Compound, Case, Method, Remark, d_min(N–Ta) [Å], d_max(N–Ta) [Å], N–Si(ads) bond length [Å]
"TaN(100) (cubic, clean, distorted)", "surface N atom (bonded to 2 Ta, and to Si of the adsorbate; 1.2 Å above the adsorbate-free surface's top heavy atom) beside reacted SiCl2 (split into ClSi (on N and Ta) and Cl (on Ta)), surface concentration Γ = 0.65 nm⁻²", r²SCAN+rVV10, "the thin slab distorts; the surface is metastable, as it has a lower form; includes a rearrangement of the slab; other products may be lower", 2.04, 2.26, 1.72